Compound, System, Functional, Remark, Reaction threshold energy from thermochemistry at 0 K [eV]
the gas-phase dissociative electron attachment e⁻ + ReBr5 → ReBr4⁻ + Br, -, CCSD(T)//ωB97X-D3(BJ), not checked against measurements; a large triples correction, -1.61
gas-phase dissociative ionization e⁻ + Ni(OH)(dmamp) → Ni(dmamp) + OH⁺ + 2 e⁻, dmamp: 1-dimethylamino-2-methyl-2-propoxo, B2GP-PLYP-D3(BJ)//ωB97X-D3(BJ), not checked against measurements; spin-contaminated; an electronic state is unsure, 17.75